Computed values

We ran r2SCAN+rVV10 on Te54Si46 glass (remark: a learned potential made the glass) and found that its electronic contribution to the dielectric constant is 9.11 and its static dielectric constant κ is 11.2.

When HfO2-ZrO2-Al2O3-Nb2O5 glass (molar ratio 56.5:30.5:7.3:5.6) is calculated with r2SCAN+rVV10 (remark: a learned potential made the glass; this method failed its lab check; its conductivities tend to be low), the κ_AF at 600 K is 1.03 W/mK.